Q: What does DFT (PBEsol) give for La4YLiS8 (I-4, no. 82) (remark: doubtful: the cell and its end members may not have kept one structure)?
A: The formation energy referenced to the I-4 phases of La5LiS8 and Y5LiS8 is 2.614 meV atom⁻¹.